Calculated properties

aqueous [Au(C2H3N3)2]⁺, linear, singlet, ligand bound by 2 ring N, protonated at ring N ×2; ligand, in any protonation state: 1,2,4-triazole by ωB97M-V/SMD//B3LYP-D4 with 12 explicit outer waters => total IAO charge of the explicit outer hydration shell 0.07 e
Ru(C₂H₈N₂)₂(H₂O)₂²⁺ (aq), octahedral, singlet, ligand bound by 4 amine N; ligand, in any protonation state: ethylenediamine by ωB97M-V/SMD//B3LYP-D4 with 12 explicit outer waters => total IAO charge of the explicit outer hydration shell 0.26 e
aqueous [Zn(C5H7NO4)(H2O)4], octahedral, singlet, ligand bound by 1 amine N and 1 carboxyl O; ligand, in any protonation state: L-glutamate by ωB97M-V/SMD//B3LYP-D4 with 12 explicit outer waters => total IAO charge of the explicit outer hydration shell -0.18 e
water-solvated [Sn(C₆H₄O₂)₂(H₂O)₂] complex, octahedral, singlet, ligand bound by 4 phenolic O; ligand, in any protonation state: catecholate by ωB97M-V/SMD//B3LYP-D4 with 12 explicit outer waters => total IAO charge of the explicit outer hydration shell 0.17 e
In(C₅H₈NO₂)(H₂O)₄²⁺ (aq), octahedral, singlet, ligand bound by 1 amine N and 1 carboxyl O; ligand, in any protonation state: L-prolinate by ωB97M-V/SMD//B3LYP-D4 with 12 explicit outer waters => total IAO charge of the explicit outer hydration shell 0.56 e
aqueous [RuO2(C2H3O2)(OH)(H2O)], trigonal bipyramidal, triplet, ligand bound by 1 carboxyl O; ligand, in any protonation state: acetate by ωB97M-V/SMD//B3LYP-D4 with 12 explicit outer waters => total IAO charge of the explicit outer hydration shell 0.20 e
[Fe(C₂HO₄)(H₂O)₄]+ in aqueous media, octahedral, quintet, ligand bound by 2 carboxyl O, protonated at carboxyl O; ligand, in any protonation state: oxalate by ωB97M-V/SMD//B3LYP-D4 with 12 explicit outer waters => total IAO charge of the explicit outer hydration shell 0.43 e